Simulation summary

With r2SCAN+rVV10, we obtain for Sb replacing Mo in 2H-molybdenum ditelluride (remark: this charge state isn't settled) a Bader charge of the Sb atom (defect charge -1) of 0.53 e.

With r²SCAN, we obtain for Sb replacing Zn in zinc oxide a Bader charge of the Sb atom (defect charge +3) of 2.80 e, a Bader charge of the Sb atom (defect charge +2) of 2.38 e and a Bader charge of the Sb atom (defect charge +1) of 1.98 e.

With r²SCAN, we obtain for Sb replacing In in bixbyite indium oxide (8a site, CN = 6 (O), d_avg = 2.18 Å) a Bader charge of the Sb atom (defect charge +2) of 3.03 e.

Calculations on Sb on Ce's site in ceria (CeO2) (Fm-3m) with r²SCAN (remark: this charge state isn't settled) yield a Bader charge of the Sb atom (defect charge -1) of 2.12 e.